DFT results

PBEsol on HSE06 geometries gives the tantalum-tin pair ($\mathrm{Ta_{Hf}}$–$\mathrm{Sn_{Hf}}$) in m-HfO$_{2}$ (charge 0, spin 1/2, about C1 symmetry, nucleus: O with 1 Ta at 2.10 Å, 2 Hf at 2.14 to 2.23 Å and 1 Sn at 2.41 Å, 2.41 Å from the atom with the most spin) (remark: this charge is never the stable one; the sign means little, as η is near 1) a quadrupole coupling eQVzz/h of ¹⁷O of 0.97 MHz.

r²SCAN on HSE06 geometries predicts that the lanthanum-gallium pair ($\mathrm{La_{Al}}$–$\mathrm{Ga_{Al}}$) in α-Al$_{2}$O$_{3}$ (R$\bar{3}$c) (charge +2, spin 1, about C1 symmetry, nucleus: O with 4 Al at 1.85 to 2.00 Å, 2.51 Å from the atom with the most spin) has a quadrupole coupling eQVzz/h of ¹⁷O of 1.50 MHz and a net spin on the atom (in its Voronoi cell) of 0.068 electrons.

PBEsol on HSE06 geometries predicts that the strontium-carbon pair ($\mathrm{Sr_{Hf}}$–$\mathrm{C_{O}}$) in ordered Hf$_{0.5}$Zr$_{0.5}$O$_{2}$ (Pc) (polar orthorhombic phase, Hf and Zr in alternate (001) planes, charge +1, spin 1/2, on the O site with 2 Hf and 2 Zr at a mean 2.19 Å, about C1 symmetry, nucleus: O with 1 Hf at 2.06 Å, 2 Zr at 2.11 to 2.26 Å and 1 Sr at 2.45 Å, 2.78 Å from the atom with the most spin) (remark: this charge is never the stable one; the sign means little, as η is near 1) has a quadrupole coupling eQVzz/h of ¹⁷O of 1.40 MHz.